Calculated properties

We ran r2SCAN on LaRh2As (space group Cmcm) and found that its distance between the nearest rhodium and arsenic atoms is 2.43 Å and its distance between the nearest lanthanum and rhodium atoms is 3.04 Å. When Au6Ga2Ge (space group C2/m) is calculated with r2SCAN, the distance between the nearest gold and gallium atoms is 2.59 Å and the distance between the nearest gold and germanium atoms is 2.72 Å. We ran r2SCAN on Mg2SnO4 (space group Pbam) and found that its distance between the nearest magnesium and oxygen atoms is 2.00 Å and its distance between the nearest tin and oxygen atoms is 2.06 Å. When Cs2Bi2NpS6 (space group C2/m) is calculated with r2SCAN+rVV10, the distance between the nearest neptunium and sulfur atoms is 2.71 Å, the distance between the nearest bismuth and sulfur atoms is 2.82 Å and the distance between the nearest cesium and sulfur atoms is 3.47 Å. We ran r2SCAN on ScW4Mo5 (space group P4/mmm) and found that its distance between the nearest tungsten and molybdenum atoms is 2.68 Å and its distance between the nearest scandium and molybdenum atoms is 2.90 Å. We ran r2SCAN+U on W3O8 (space group Cmmm) and found that its distance between the nearest tungsten and oxygen atoms is 1.89 Å. We ran r2SCAN on Fr2ZnF4 (space group I4/mmm) and found that its distance between the nearest zinc and fluorine atoms is 1.95 Å and its distance between the nearest francium and fluorine atoms is 3.07 Å. We ran r2SCAN on Zr2ZnP (space group P2_1/m) and found that its distance between the nearest zinc and phosphorus atoms is 2.46 Å and its distance between the nearest zirconium and phosphorus atoms is 2.68 Å. When CaSc4Rh5 (space group P4/mmm) is calculated with r2SCAN, the distance between the nearest scandium and rhodium atoms is 2.69 Å and the distance between the nearest calcium and rhodium atoms is 3.01 Å. When Fe2RuRh5 (space group Pbam) is calculated with r2SCAN, the distance between the nearest ruthenium and rhodium atoms is 2.64 Å and the distance between the nearest iron and rhodium atoms is 2.65 Å. When Ba2Mg3Zn (space group R-3m) is calculated with r2SCAN, the NN Mg–Mg separation is 3.21 Å, the distance between the nearest magnesium and zinc atoms is 3.25 Å and the distance between the nearest barium and zinc atoms is 3.76 Å. When Mn2V3O8 (space group C2/m) is calculated with r2SCAN+U, the distance between the nearest vanadium and oxygen atoms is 1.84 Å and the distance between the nearest manganese and oxygen atoms is 2.09 Å.